First-principles data

Crystal & Method & Electron barrier from the first layer into the second [eV] & Hole barrier from the first layer into the second [eV] & Calculated first layer's gap [eV] & Calculated second layer's gap [eV] \\
\hline
In0.1875Ga0.8125As/GaAs0.8125P0.1875 on GaAs(001) & HSE06 + SOC & 0.290 & 0.134 & 1.03 & 1.46 \\